Calculated properties

Crystal	Space group	Case	Functional	Result	experiment
HfMnSn2	I4/mmm	-	DFT-r2SCAN	volumetric mass density 9.40 g cm⁻³; E_compound − E_competing phases 5 meV/atom; cohesion energy 4.25 eV atom⁻¹; density of states at the Fermi level 0.41 per eV per atom	-
Ni3Fe8TeO18	P3, trigonal	-	r2SCAN+U	volumetric mass density 5.60 g cm⁻³; E_compound − E_competing phases 30 meV/atom	-
Ta3Ru4	R-3	-	DFT-r2SCAN	volumetric mass density 14.53 g cm⁻³; E_compound − E_competing phases 81 meV/atom; cohesion energy 7.35 eV atom⁻¹; density of states at the Fermi level 0.77 per eV per atom	-
Ca2PdSnO6	P21/m, monoclinic	-	DFT-r2SCAN	volumetric mass density 5.65 g cm⁻³; cohesion energy 4.90 eV atom⁻¹	-
BaW2O7	P21/c, monoclinic	-	DFT-r2SCAN	volumetric mass density 7.12 g cm⁻³; E_compound − E_competing phases 26 meV/atom; cohesion energy 6.41 eV atom⁻¹	-
BaMn4As2Te2	I4/mmm, tetragonal	-	r2SCAN+rVV10	volumetric mass density 5.56 g cm⁻³; E_compound − E_competing phases 33 meV/atom; cohesion energy 3.82 eV atom⁻¹	-
ThN	P-6m2, hexagonal	-	DFT-r2SCAN	volumetric mass density 11.77 g cm⁻³; E_compound − E_competing phases 426 meV/atom; cohesion energy 6.67 eV atom⁻¹; density of states at the Fermi level 0.38 per eV per atom	ThN (Fm-3m): density = 11.9 g/cm³, cohesive energy = 1426 kJ/mol (heats of formation)
CdBr2	Pa-3, cubic	-	r2SCAN+rVV10	volumetric mass density 5.65 g cm⁻³; E_compound − E_competing phases 88 meV/atom; cohesion energy 2.39 eV atom⁻¹	CdBr2 (C19, R-3m): density = 5.192 g/cm³; CdBr2 (R-3m): cohesive energy = 2.24 eV per atom (total bonding energy per mole of formula units)
Sc3InHf2S10	I41/amd, tetragonal	-	r2SCAN+rVV10	volumetric mass density 4.22 g cm⁻³; cohesion energy 5.52 eV atom⁻¹	-
TaV2C2	C2/m, monoclinic	-	DFT-r2SCAN	volumetric mass density 9.09 g cm⁻³; E_compound − E_competing phases 29 meV/atom; cohesion energy 7.14 eV atom⁻¹; density of states at the Fermi level 0.38 per eV per atom	-
Zn3O	Pc, monoclinic	-	DFT-r2SCAN	volumetric mass density 6.46 g cm⁻³; E_compound − E_competing phases 49 meV/atom; cohesion energy 2.58 eV atom⁻¹; density of states at the Fermi level 0.13 per eV per atom	-
Rh4O3	R32, rhombohedral	spin-restricted	DFT-r2SCAN	volumetric mass density 9.34 g cm⁻³; cohesion energy 4.83 eV atom⁻¹; density of states at the Fermi level 0.537 per eV per atom	-